First-principles data

Calculations on In_Nb substitutional defect in amorphous Ni₆₀Nb₄₀ (arithmetic mean over sites) with RPBE on r2SCAN geometries (remark: not checked against measurements; a learned potential made the glass; only 2 sites gave a value; sites were chosen for an easy hop of the host's atom) yield a vacancy binding energy, Eb, with a neighbouring Nb vacancy (positive if attractive) of 0.10 eV and an activation barrier for a jump into an adjacent vacant Nb site of 0.41 eV. With r2SCAN, we obtain for Ag_Nb substitutional defect in amorphous Ni₆₀Nb₄₀ (arithmetic mean over sites) (remark: not checked against measurements; a learned potential made the glass; only 2 sites gave a value; sites were chosen for an easy hop of the host's atom) a vacancy binding energy, Eb, with a neighbouring Nb vacancy (positive if attractive) of -0.07 eV and an activation barrier for a jump into an adjacent vacant Nb site of 0.68 eV.